First-principles data

ZnIn2TeS3 (P2/m) | AMSET (on HSE06's bands) | electron mobility (μe) in the PD 181.0 cm2/V·s | μp in the photodiode 40.8 cm2/V·s